- O vacancy near the a-SiO2/monolayer-MoS2 interface, 6.1 Å into the amorphous SiO2 from interface 1, at a site bonded to 2 Si: HISS (remark: one site in one model; shallow levels aren't counted) stable charge with the Fermi level at the VBM of monolayer MoS2 2 e, stable charge with the Fermi level at the CBM of monolayer MoS2 0.00 e
- H at an S vacancy near the interface of hexagonal BN with monolayer MoS2, 1.5 Å into the monolayer MoS2 from interface 1: r2SCAN+rVV10 (remark: one site in one model; shallow levels aren't counted; includes a wider rearrangement of the stack) stable charge with the Fermi level at the VBM of monolayer MoS2 1 e, stable charge with the Fermi level at the CBM of monolayer MoS2 -1 e